We ran PBEsol on CdCu7O8 (P3m1, trigonal) and found that its volume is 12 Å³ per atom. When Cd5Hg2Te7 (R3m, rhombohedral) is calculated with PET-MAD-S 1.6 (machine-learned potential) (remark: without LO-TO splitting), the maximum zone-center phonon frequency (no LO-TO splitting) is 155 cm^-1.